Computed values

We ran r2SCAN on Al2 Ga1 Rh3 (#123) and found that its electron occupation of the 3p subshell per aluminum atom is 2.0 and its centroid of the occupied Al 3p PDOS (E_F = 0) is -4.93 eV. We ran r2SCAN on Al3 Pt4 Sc2 (#64) and found that its electron occupation of the 3d subshell per scandium atom is 1.7, its centroid of the occupied Sc 3d PDOS (E_F = 0) is -2.48 eV, its electron occupation of the 5d subshell per platinum atom is 9.0, its centroid of the occupied Pt 5d PDOS (E_F = 0) is -4.00 eV, its electron occupation of the 3p subshell per aluminum atom is 2.3 and its centroid of the occupied Al 3p PDOS (E_F = 0) is -3.99 eV. When In1 Si1 Sr1 (#12) is calculated with r2SCAN, the electron occupation of the 5s subshell per indium atom is 1.2, the centroid of the occupied In 5s PDOS (E_F = 0) is -6.06 eV, the electron occupation of the 5p subshell per indium atom is 2.4, the centroid of the occupied In 5p PDOS (E_F = 0) is -2.68 eV, the electron occupation of the 3p subshell per silicon atom is 3.3 and the centroid of the occupied Si 3p PDOS (E_F = 0) is -3.28 eV. When In1 Sr1 Te3 Tl1 (#63) is calculated with r²SCAN+rVV10, the electron occupation of the 6s subshell per thallium atom is 1.9, the centre of gravity of the occupied Tl 6s states with respect to the top of the valence band is -4.60 eV, the electron occupation of the 6p subshell per thallium atom is 1.0, the electron occupation of the 5s subshell per indium atom is 1.1, the centre of gravity of the occupied In 5s states with respect to the top of the valence band is -5.82 eV and the electron occupation of the 5p subshell per indium atom is 1.9. When Fe9 Mo2 Ta1 (#166) is calculated with r2SCAN, the electron occupation of the 5d subshell per tantalum atom is 4.0, the centroid of the occupied Ta 5d PDOS (E_F = 0) is -2.68 eV, the electron occupation of the 4d subshell per molybdenum atom is 5.4, the centroid of the occupied Mo 4d PDOS (E_F = 0) is -2.44 eV, the electron occupation of the 3d subshell per iron atom is 6.7 and the centroid of the occupied Fe 3d PDOS (E_F = 0) is -2.72 eV. When La2PdSe3 (Pnma) is calculated with r²SCAN+rVV10, the electron occupation of the 5d subshell per lanthanum atom is 1.8, the electron occupation of the 4f subshell per lanthanum atom is 0.2, the centre of gravity of the occupied La 4f states with respect to the top of the valence band is -1.75 eV, the electron occupation of the 4d subshell per palladium atom is 9.3, the centre of gravity of the occupied Pd 4d states with respect to the top of the valence band is -2.26 eV and the electron occupation of the 4p subshell per selenium atom is 4.5. We ran r2SCAN on cementite-type Pd3P and found that its electron occupation of the 4d subshell per palladium atom is 9.2, its centroid of the occupied Pd 4d PDOS (E_F = 0) is -3.32 eV, its electron occupation of the 3p subshell per phosphorus atom is 3.4 and its centroid of the occupied P 3p PDOS (E_F = 0) is -5.73 eV. When VRh3In2 (P4/mmm) is calculated with r2SCAN, the electron occupation of the 5p subshell per indium atom is 2.1 and the centroid of the occupied In 5p PDOS (E_F = 0) is -4.12 eV. We ran r2SCAN on Al1 B1 W2 (#194) and found that its electron occupation of the 5d subshell per tungsten atom is 5.0, its centroid of the occupied W 5d PDOS (E_F = 0) is -3.56 eV, its electron occupation of the 3p subshell per aluminum atom is 2.2, its centroid of the occupied Al 3p PDOS (E_F = 0) is -3.95 eV, its electron occupation of the 2p subshell per boron atom is 2.5 and its centroid of the occupied B 2p PDOS (E_F = 0) is -4.81 eV. We ran r2SCAN on Au2 Cl1 N3 Sr6 (#164) and found that its electron occupation of the 5d subshell per gold atom is 9.9, its centre of gravity of the occupied Au 5d states with respect to the top of the valence band is -3.48 eV, its electron occupation of the 2p subshell per nitrogen atom is 4.8, its centre of gravity of the occupied N 2p states with respect to the top of the valence band is -0.30 eV, its electron occupation of the 3p subshell per chlorine atom is 5.8 and its centre of gravity of the occupied Cl 3p states with respect to the top of the valence band is -4.83 eV. When Ca2 Ga4 Pd1 Rh3 (#115) is calculated with r2SCAN, the electron occupation of the 4d subshell per rhodium atom is 8.5, the centroid of the occupied Rh 4d PDOS (E_F = 0) is -2.45 eV, the electron occupation of the 4d subshell per palladium atom is 9.3, the centroid of the occupied Pd 4d PDOS (E_F = 0) is -3.57 eV, the electron occupation of the 4s subshell per gallium atom is 1.2 and the centroid of the occupied Ga 4s PDOS (E_F = 0) is -6.83 eV. We ran r2SCAN on Fe1 Si1 Ta1 (#63) and found that its electron occupation of the 5d subshell per tantalum atom is 4.2, its centroid of the occupied Ta 5d PDOS (E_F = 0) is -2.85 eV, its electron occupation of the 3d subshell per iron atom is 6.9, its centroid of the occupied Fe 3d PDOS (E_F = 0) is -2.59 eV, its electron occupation of the 3p subshell per silicon atom is 3.0 and its centroid of the occupied Si 3p PDOS (E_F = 0) is -4.43 eV. When Ge1 Mg3 Ni2 (#227) is calculated with r2SCAN, the electron occupation of the 3d subshell per nickel atom is 9.0, the centroid of the occupied Ni 3d PDOS (E_F = 0) is -1.88 eV, the electron occupation of the 4s subshell per germanium atom is 1.6, the centroid of the occupied Ge 4s PDOS (E_F = 0) is -9.41 eV, the electron occupation of the 4p subshell per germanium atom is 3.7 and the centroid of the occupied Ge 4p PDOS (E_F = 0) is -4.08 eV. We ran r2SCAN on As1 Mg1 O6 Rh1 (#163) and found that its electron occupation of the 4d subshell per rhodium atom is 6.8, its centre of gravity of the occupied Rh 4d states with respect to the top of the valence band is -3.82 eV, its electron occupation of the 4s subshell per arsenic atom is 0.6, its centre of gravity of the occupied As 4s states with respect to the top of the valence band is -9.78 eV, its electron occupation of the 4p subshell per arsenic atom is 1.1 and its centre of gravity of the occupied As 4p states with respect to the top of the valence band is -6.25 eV. When Ir1 O4 Sr1 (#57) is calculated with r2SCAN, the electron occupation of the 5d subshell per iridium atom is 6.1, the centroid of the occupied Ir 5d PDOS (E_F = 0) is -4.97 eV, the electron occupation of the 2p subshell per oxygen atom is 4.9 and the centroid of the occupied O 2p PDOS (E_F = 0) is -3.42 eV. We ran r2SCAN on ZrFeNiAl (F-43m) and found that its electron occupation of the 3p subshell per aluminum atom is 2.5 and its centroid of the occupied Al 3p PDOS (E_F = 0) is -3.03 eV.